Calculated properties

HSE06 predicts that the ordered ZnS0.8Se0.2 (100) surface (I-4m2, no. 119) (t_film = 7.7 Å) has a conduction band minimum below the vacuum level of 3.15 eV. PBEsol gives the TaW2Mo (110) surface (P4mm, no. 99) (t_film = 6.7 Å) an E_surf of 3.43 J m-2. r²SCAN gives the NaCl-type YSe (001) surface (t_film = 8.5 Å) (remark: doubtful) a work function of 2.44 eV. HSE12s predicts that the CsCl2 (100) surface (I4/mmm, no. 139) (t_film = 9.4 Å) has a conduction band minimum below the vacuum level of 3.01 eV.